First-principles data

HSE06 predicts that the point defect Ag_{Pd} in Cs₄PdPtC₄ in P-3m1 (1 of 4 replaced) (remark: doubtful) has a net spin moment of the cell of 1 μB. PBEsol predicts that the point defect Zr_{W} in NbWCN in Pmm2 ((010) biaxial strain ε∥ = -4.5% (ordered-cell indexing), 1 of 8 sublattice sites) has a substitution energy of -0.5 eV. PBEsol predicts that RuPtRh₂Ni₂ in C2/m has a volume of 13 Å³/atom. MACE-MPA-0 (machine-learned potential) predicts that NbWGeSi₃ in Amm2 has a volume of 14 Å³/atom. LDA predicts that Al₅GaAs₂Sb₄ in C2 has an energy of mixing from Ga3AsSb2 and Al3AsSb2 in the I-4m2 structure of 5.935 meV/atom and a hole mass (harmonic mean over directions) of 0.169 m_e. r2SCAN predicts that Sb substituting for Ge (site 1 of 2) in GeSe2 in Fdd2 (16.7% Sb) has a net spin moment of the cell of 1 μB and a largest spin moment on one atom of 0.218 μB. PBE predicts that a slab cut parallel to the (10-10) plane of CdSe (thickness ≈ 15 Å, Te substituted for the outermost Se) has a computed smallest direct gap of 0.653 eV. PBEsol gives the point defect Cu_{Ni} (next to 7 Fe and 5 Ni) in NiFe in Fmmm (doped with 25% copper) a lattice constant a of 4.969 Å, a lattice constant b of 6.988 Å, a lattice constant c of 10.04 Å, a mean distance from the doped site to its 12 nearest neighbours of 2.486 Å and a change in volume per atom of 0.840 %.